DFT results

Task: estimate the r2SCAN meta-GGA result for Pb2HfTiO6 (space group Amm2).
Answer: calculated widest gap in the density of states around EF 3.183 eV and calculated E_LUMO − E_HOMO 3.183 eV

Q: What does DFT (PBEsol) give for Ga substituting for Si in α-quartz SiO2 (space group P3121) (1 in 9)?
A: The calculated widest gap in the density of states around EF is 5.187 eV and the calculated E_LUMO − E_HOMO is 0.000 eV.
As measured, undoped SiO2 (quartz, P3121) has a band gap of 9.0 eV (approximate).

Q: What does HSE06+D3(BJ) give for a Sb-for-Se substitution (Sb(Se)) (site 2 of 2) in Cd2Zn2Se3Te (space group #25) (substitution level 1/12)?
A: The calculated widest gap in the density of states around EF is 0.858 eV, the calculated E_LUMO − E_HOMO is 0.221 eV, the total spin magnetic moment of the cell is 1 Bohr magnetons and the largest local magnetic moment (spin contribution) is 0.213 Bohr magnetons.

Task: estimate the DFT (PBEsol) result for a neutral O vacancy (site 2 of 4) in Si3CO8 (space group C2) (24-atom cell).
Answer: calculated widest gap in the density of states around EF 5.559 eV and calculated E_LUMO − E_HOMO 5.559 eV